First-principles data

formula; system; theory; remark; result
amorphous HfO2 with 6.7 OH per nm²; "reaction GaCl3 → GaCl2* + Cl* at a full inhibitor layer of (dimethylamino)trimethylsilane (bound by SiMe3(NMe2) + H* → SiC3H9* + C2H7N; 2.5 per nm²), 1.19 nm² cell"; r2SCAN+rVV10; "not checked against measurements; one patch of a glass that a learned potential made"; "transition-state energy referenced to the reactants at infinite separation -0.71 eV; ETS − EIS, with the adsorbed state as initial state (IS) 1.23 eV; TS energy on the inhibited surface relative to that on the uninhibited surface, each at its best site 1.04 eV; reaction energy from the separated reactants to the adsorbed products -0.72 eV"
clean Ru(0001); "reaction [C5H14NSi]* + Cu(hfac)2 → hfac* + [C5H14NSi]Cu(hfac)* (Cu(hfac)2 = bis(hexafluoroacetylacetonato)copper) at a full inhibitor layer of (dimethylamino)trimethylsilane (bound by SiMe3(NMe2) → SiC5H14N* + ½ H2; 1.9 per nm²), lateral cell area 1.57 nm², under 10 Pa of gas"; transition-state theory on r2SCAN+rVV10; "not checked against measurements; from a constrained structure, not a true saddle; the adsorbed precursor is ionized, so this holds only at about one per cell; with estimated vibrations"; "log10 of the first-order pre-exponential factor for reaction of the adsorbed species in s⁻¹ at 250 °C 10.6; base-10 logarithm of the unimolecular rate constant from the adsorbed state in s⁻¹ at 250 °C 4.4"
clean Cu(110); reaction Ru(EtCp)2 → Ru(EtCp)* + EtCp* (Ru(EtCp)2 = bis(ethylcyclopentadienyl)ruthenium), lateral cell area: 1.08 nm²; RPBE//r2SCAN+rVV10; not checked against measurements; reaction energy from the separated reactants to the adsorbed products 1.02 eV
bare W(110); "reaction [C4H9S]* + Si(OH)(OtBu)3 → OH* + [C4H9S]Si(OtBu)3 (Si(OH)(OtBu)3 = tris(tert-butoxy)(hydroxy)silane) at a full inhibitor layer of butanethiol (bound by BuSH → C4H9S* + ½ H2; 6.1 per nm²), less one molecule per cell,, 1.48 nm² cell, gas at 10 Pa"; transition-state theory on rev-vdW-DF2//r2SCAN+rVV10; "not checked against measurements; a surface atom is drawn up, over an unknown barrier; an inhibitor lifts off the surface, over an unknown barrier; from a constrained structure, not a true saddle; the reference layer relaxed to a lower form; with estimated vibrations"; base-10 logarithm of the unimolecular rate constant from the adsorbed state in s⁻¹ at 250 °C -76.9
TiN (100), bare; "reaction SiMe2(C2H4CF3)(NMe2) → C7H15F3NSi* + H* (by C-H scission, on the surface's metal atoms; SiMe2(C2H4CF3)(NMe2) = (dimethylamino)dimethyl(3,3,3-trifluoropropyl)silane), lateral cell area: 1.16 nm²"; r2SCAN+rVV10; this method missed its lab check on barriers; "ETS − EIS, with the adsorbed state as initial state (IS) 1.51 eV; transition-state energy referenced to the reactants at infinite separation 0.10 eV"
a-SiO2 with an OH site density of 4.1 sites/nm²; "reaction O-H* + Ru(EtCp)2 → O-Ru(EtCp)* + EtCpH (Ru(EtCp)2 = bis(ethylcyclopentadienyl)ruthenium) at a full inhibitor layer of benzoic acid (bound by PhCOOH + OH* → C7H5O2* + H2O; 3.4 per nm²), less one molecule per cell,, lateral cell area: 1.45 nm²"; r2SCAN+rVV10; "one patch of a glass that a learned potential made; the slab has a lower form"; "reacting H–C bond distance at the saddle point 1.32 Å; reacting Ru–O bond distance at the saddle point 2.27 Å; reacting O–H bond distance at the saddle point 1.25 Å; shortest of the 5 reacting Ru–C distances at the transition state 2.10 Å; TS Ru–C distance (reacting, longest of 5) 2.89 Å"